[DFT (PBEsol)] Ti2SnHfO8 (P2): formation enthalpy = -2.90 eV atom⁻¹
[PET-OMAD-S+D3(BJ) (machine-learned potential)] In2B4N3P3 (Amm2): formation enthalpy = 0.13 eV atom⁻¹